Computed values

With r2SCANh, we obtain for Hf3SnO8 (P-43m) a calculated VBM–CBM gap of 5.6 eV.
With PBEsol, we obtain for Pd5GeP (P4/mmm) a single-crystal elastic constant C33 of 260.4 GPa, a single-crystal elastic constant C44 of 48.87 GPa, a νH of 0.370, a longitudinal wave speed cL in a polycrystal of 5.024 km/s, a transverse acoustic velocity vT in polycrystalline form of 2.284 km/s and a Debye temperature from elastic constants of 313.7 K.
Calculations on Zn2PbGeP4 (I-4) with rev-vdW-DF2+U yield a calculated VBM–CBM gap of 0.4 eV.
Calculations on LiSrCuF6 (P312) (+2.25% uniaxial strain along [1-100], other dimensions held) with r2SCAN+D4 yield a net magnetization of 0.2 μB per atom.
Calculations on CuGaW2O6 (R3) (ε_biax = -0.8% in the (0001) plane) with rev-vdW-DF2 yield a density of states within about 0.2 eV of the Fermi energy of 0.509 states/eV per atom.
Calculations on Ti4AuZn (P4/mmm) (cell parameters taken from Ti4NiZn) with optB88-vdW yield a density of states within about 0.2 eV of the Fermi energy of 0.690 states/eV per atom.
With DD-RSH-CAM, we obtain for Ba4ZnCuO6 (C2/m) a maximum local spin moment of 0.841 μ_B.
With PBEsol, we obtain for ZnAl2SiO6 (R3) an average volume per atom of 9 Å³ per atom.